Calculated properties

Crystal; Case; Functional; Remark; Initial-state Ga 1s core-level binding energy shift relative to the Ga average in the defect-free film [eV]; Initial-state Ga 1s core-level binding energy shift relative to the same atom in the defect-free structure [eV]
amorphous-phase InGaZnO₄; "Ga atom (bonded to 4 O; 2.51 Å from the defect) at interstitial H (charge -1; as a hydroxyl; nearest metals Zn at 2.4 Å, Zn at 2.5 Å, Ga at 2.5 Å, Ga at 2.5 Å and In at 2.8 Å)"; r2SCAN; "not checked against measurements; a learned potential made the glass; metals trap two of the electrons, and in HSE06 such forms are almost never as stable as charge +1; without the cell's charged background, about 0.2 eV higher per unit of positive charge; with the core hole its sign may differ"; -0.26; 0.00
amorphous indium gallium zinc oxide with an atomic ratio of In:Ga:Zn = 1:4:1; "Ga atom (bonded to 4 O; 2.46 Å from the defect) at interstitial H (charge -1; as a hydroxyl; nearest metals Ga at 2.4 Å, Ga at 2.4 Å, Ga at 2.5 Å, In at 2.7 Å and In at 2.9 Å)"; r2SCAN; "not checked against measurements; a learned potential made the glass; metals trap two of the electrons, and in HSE06 such forms are almost never as stable as charge +1; includes a lasting rearrangement of the glass; without the cell's charged background, about 0.2 eV higher per unit of positive charge; with the core hole its sign may differ"; 0.15; -0.01
amorphous oxide of In and Ga in the atomic ratio 1:5; "Ga atom (bonded to 4 O; 3.42 Å from the defect) at interstitial H (charge -1; as H on metal; nearest metals Ga at 1.6 Å, Ga at 2.6 Å, Ga at 3.1 Å, Ga at 3.2 Å and Ga at 3.3 Å)"; r2SCAN; "not checked against measurements; a learned potential made the glass; usually not the lowest form at this charge; without the cell's charged background, about 0.2 eV higher per unit of positive charge; with the core hole its sign may differ"; -0.56; -0.09
amorphous indium gallium zinc oxide with an atomic ratio of In:Ga:Zn = 2:2:1; "Ga atom (bonded to 5 O; 3.71 Å from the defect) at interstitial H (charge +1; as a hydroxyl; nearest metals Ga at 2.3 Å, Ga at 2.5 Å, Ga at 2.6 Å, In at 2.7 Å and In at 3.5 Å)"; r2SCAN; "not checked against measurements; a learned potential made the glass; includes a lasting rearrangement of the glass; without the cell's charged background, about 0.2 eV higher per unit of positive charge; with the core hole its sign may differ"; -0.07; -0.06
amorphous In-Ga oxide (In:Ga = 1:1); "Ga atom (bonded to 4 O; 3.44 Å from the defect) at interstitial H (charge -1; as a hydroxyl; nearest metals In at 2.6 Å, In at 2.7 Å, Ga at 2.8 Å, In at 2.8 Å and In at 3.0 Å)"; r2SCAN; "not checked against measurements; a learned potential made the glass; the structure isn't a minimum in HSE06; metals trap two of the electrons, and in HSE06 such forms are almost never as stable as charge +1; includes a lasting rearrangement of the glass; without the cell's charged background, about 0.2 eV higher per unit of positive charge; with the core hole its sign may differ"; 0.34; 0.04
amorphous Ga2O3; "Ga atom (bonded to 5 O; 2.33 Å from the defect) at an O vacancy holding one H (charge +1; as H on metal; the missing O was bonded to 3 Ga; nearest metals Ga at 1.9 Å, Ga at 2.2 Å, Ga at 2.3 Å, Ga at 3.3 Å and Ga at 3.7 Å)"; r2SCAN; "not checked against measurements; a learned potential made the glass; without the cell's charged background, about 0.2 eV higher per unit of positive charge; with the core hole its sign may differ"; 0.20; 0.21
amorphous indium gallium zinc oxide with an atomic ratio of In:Ga:Zn = 2:1:2; "Ga atom (neighbours O at 1.88, 1.88 and 1.90 Å; H at 1.57 Å; nearest metal In at 2.98 Å; 1.57 Å from the defect) at an O vacancy holding one H (charge +1; as H on metal; the missing O was bonded to 3 In and 1 Ga; nearest metals Ga at 1.8 Å, In at 2.4 Å, In at 2.5 Å, In at 2.5 Å and Ga at 3.6 Å)"; r2SCAN; "not checked against measurements; a learned potential made the glass; without the cell's charged background, about 0.2 eV higher per unit of positive charge; with the core hole its sign may differ"; 0.53; 0.27
amorphous In-Ga-Zn oxide (In:Ga:Zn = 3:1:2); "Ga atom (bonded to 4 O; 3.59 Å from the defect) at interstitial H (charge +1; as a hydroxyl; nearest metals In at 2.6 Å, In at 2.7 Å, Ga at 2.9 Å, In at 3.0 Å and Ga at 3.1 Å)"; r2SCAN; "not checked against measurements; a learned potential made the glass; without the cell's charged background, about 0.2 eV higher per unit of positive charge; with the core hole its sign may differ"; 0.40; 0.09
amorphous indium gallium zinc oxide with an atomic ratio of In:Ga:Zn = 4:2:3; "Ga atom (neighbours O at 1.78, 1.81, 1.86 and 1.91 Å; nearest metal Zn at 2.83 Å; 2.56 Å from the defect) at an O vacancy (charge +2; the missing O was bonded to 2 In and 2 Ga; nearest metals Ga at 2.3 Å, In at 2.3 Å, Ga at 2.6 Å, In at 2.6 Å and In at 3.4 Å)"; r2SCAN; "not checked against measurements; a learned potential made the glass; without the cell's charged background, about 0.2 eV higher per unit of positive charge; with the core hole its sign may differ"; 0.38; 0.38
amorphous indium gallium zinc oxide with an atomic ratio of In:Ga:Zn = 1:3:2; "Ga atom (neighbours O at 1.83, 1.86, 1.87 and 1.89 Å; nearest metal Ga at 3.09 Å; 2.32 Å from the defect) at interstitial H (charge +1; as a hydroxyl; nearest metals Ga at 2.3 Å, Zn at 2.4 Å, Ga at 3.3 Å, Zn at 3.3 Å and Zn at 3.4 Å)"; r2SCAN; "not checked against measurements; a learned potential made the glass; without the cell's charged background, about 0.2 eV higher per unit of positive charge; with the core hole its sign may differ"; 0.62; 0.53
amorphous oxide of In and Ga in the atomic ratio 3:1; "Ga atom (with a share of the trapped electrons; neighbours O at 1.85, 1.89 and 1.90 Å; nearest metal In at 2.50 Å; 2.46 Å from the defect) at interstitial H (charge -1; as a hydroxyl; nearest metals Ga at 2.5 Å, Ga at 2.5 Å, In at 2.5 Å, In at 2.6 Å and In at 2.7 Å)"; r2SCAN; "not checked against measurements; a learned potential made the glass; metals trap two of the electrons, and in HSE06 such forms are almost never as stable as charge +1; without the cell's charged background, about 0.2 eV higher per unit of positive charge; with the core hole its sign may differ"; 0.32; 0.29
amorphous oxide of Ga and Zn in the atomic ratio 1:5; "Ga atom (with a share of the trapped electrons; neighbours O at 1.81, 1.87 and 1.90 Å; nearest metal Zn at 2.40 Å; 4.15 Å from the defect) at interstitial H (charge -1; as a hydroxyl; nearest metals Zn at 2.2 Å, Ga at 2.3 Å, Zn at 2.5 Å, Zn at 2.6 Å and Zn at 2.7 Å)"; r2SCAN; "not checked against measurements; a learned potential made the glass; metals trap two of the electrons, and in HSE06 such forms are almost never as stable as charge +1; includes a lasting rearrangement of the glass; without the cell's charged background, about 0.2 eV higher per unit of positive charge; with the core hole its sign may differ"; -0.59; -1.13
amorphous indium gallium zinc oxide with an atomic ratio of In:Ga:Zn = 1:2:1; "Ga atom (bonded to 5 O; to 4 O without the defect; 3.94 Å from the defect) at an O vacancy (charge +2; the missing O was bonded to 1 In and 2 Ga; nearest metals In at 1.8 Å, Ga at 2.1 Å, Ga at 2.9 Å, Zn at 3.2 Å and Ga at 3.3 Å)"; r2SCAN; "not checked against measurements; a learned potential made the glass; without the cell's charged background, about 0.2 eV higher per unit of positive charge; with the core hole its sign may differ"; -0.03; 0.13
amorphous indium gallium zinc oxide with an atomic ratio of In:Ga:Zn = 2:1:1; "Ga atom (bonded to 4 O; 3.75 Å from the defect) at an O vacancy (charge +2; the missing O was bonded to 3 In and 1 Zn; nearest metals In at 2.2 Å, In at 2.2 Å, In at 2.4 Å, Zn at 2.9 Å and In at 3.6 Å)"; r2SCAN; "not checked against measurements; a learned potential made the glass; includes a lasting rearrangement of the glass; without the cell's charged background, about 0.2 eV higher per unit of positive charge; with the core hole its sign may differ"; -0.24; 0.15
amorphous oxide of Ga and Zn in the atomic ratio 2:1; "Ga atom (bonded to 5 O; 2.72 Å from the defect) at interstitial H (charge +1; as a hydroxyl; nearest metals Ga at 2.4 Å, Zn at 2.5 Å, Zn at 2.5 Å, Ga at 2.7 Å and Ga at 2.8 Å)"; r2SCAN; "not checked against measurements; a learned potential made the glass; without the cell's charged background, about 0.2 eV higher per unit of positive charge; with the core hole its sign may differ"; 0.42; 0.13
amorphous oxide of Ga and Zn in the atomic ratio 5:1; "Ga atom (bonded to 4 O; 3.20 Å from the defect) at interstitial H (charge -1; as a hydroxyl; nearest metals Ga at 2.5 Å, Ga at 2.6 Å, Ga at 2.6 Å, Ga at 2.7 Å and Ga at 2.8 Å)"; r2SCAN; "not checked against measurements; a learned potential made the glass; metals trap two of the electrons, and in HSE06 such forms are almost never as stable as charge +1; without the cell's charged background, about 0.2 eV higher per unit of positive charge; with the core hole its sign may differ"; -0.19; 0.18